| formula | space group | system | method | remark | initial-state Mo 3d core-level binding-energy shift relative to the perfect crystal, averaged over 2 atoms 4.2 Å from the defect center [eV] | sulfur 2p initial-state core-level shift (CLS) in binding energy with respect to the pristine crystal, for the one atom with the lower value among 2 inequivalent types 4.5 Å from the center of the defect [eV] | initial-state S 2p core-level binding energy shift relative to the pristine crystal for an atom 4.5 Å from the defect center (higher value of 2 inequivalent site types at that distance) [eV] |
|---|---|---|---|---|---|---|---|
| molybdenite (moly disulfide) | P6_3/mmc | rhenium–chlorine defect pair (Re_{Mo}–Cl_{S}), 2H structure, lattice parameters fixed at measured values, net charge 0 | r²SCAN | such values missed their lab check, which had only other elements | -0.04 | -0.01 | 0.07 |